Simulation summary

According to optB88-vdW, PbSnSTe (P4/mmm) has a V/N of 32 Å3/atom.